rhombohedral GaInO3 in R-3, (0001)-oriented surface, 14.3 Å slab by PBE0@PBE => valence band maximum below the vacuum level 7.82 eV